Simulation summary

1. Cd$_{4}$SeTe$_{2}$S (space group Pm, #6): Stillinger-Weber (force field) isotropic shear modulus μ (Hill approximation) 25.29 GPa, isotropic Young's modulus in the Voigt–Reuss–Hill (VRH) scheme 64.59 GPa, frequency of the highest optical mode at Γ in the computed cell 337.9 1/cm, energy relative to the composition-weighted average of Cd$_{4}$SeTe$_{3}$ and Cd$_{4}$SeS$_{3}$ in their Amm2 forms 26.82 meV/atom, Hill-averaged Poisson ratio 0.277, speed of sound (longitudinal, polycrystalline) 3.806 km s⁻¹
2. WTi3C4 (space group I4/mmm), (100) surface, 8.6 Å film: PBEsol average DOS within approximately ±0.2 eV of the Fermi level 0.245 states/eV per atom
3. IrRhCoCu (space group P3m1, #156), substitutional Pt on the Co site, 1 in every 9 substituted: PBEsol substitution energy E$_{sub}$ 0.15 eV
4. GeSi$_{5}$(010) surface (space group Pmn2$_{1}$, #31), 11.6 Å slab, dangling bonds saturated with H: r2SCAN VBM depth below vacuum 4.82 eV
5. ZrO$_{2}$ (space group Pbcn, #60): HSE06 harmonic average of the effective mass of holes over crystal directions 2.140 m₀, isotropic shear modulus μ (Hill approximation) 72.81 GPa, isotropic Young's modulus in the Voigt–Reuss–Hill (VRH) scheme 190.7 GPa, Hill-averaged Poisson ratio 0.310, speed of sound (longitudinal, polycrystalline) 6.925 km s⁻¹, polycrystalline transverse sound velocity 3.636 km s⁻¹; vs measured: ZrO2 (monoclinic, P21/c): shear modulus 96.5 GPa; ZrO2 (phase not stated): Young's modulus 210 GPa (ceramic, sintered), Poisson's ratio 0.31 (ceramic, sintered), longitudinal speed of sound 7020 m/s (ceramic, sample density 5.70 g/cm3), transverse speed of sound 3660 m/s (ceramic, sample density 5.70 g/cm3)
6. MgScMoO$_{4}$ (space group Imma, #74), substitutional Ta on the Mo site, 25% Ta doping: r²SCAN+D3(BJ)-ATM average DOS within approximately ±0.4 eV of the Fermi level 0.352 states/eV per atom
7. HfNi$_{2}$Si$_{2}$ (space group I4/mmm, #139), substitutional Mg on the Hf site, 1 in every 5 substituted: r²SCAN+rVV10+SOC (remark: doubtful: it includes the strain energy of another functional's geometry) substitution energy E$_{sub}$ 2.24 eV
8. MgCd$_{2}$Sn$_{2}$Se$_{5}$ (space group R3m, #160): PBEsol (remark: without LO-TO splitting) highest Γ-point phonon frequency 242 1/cm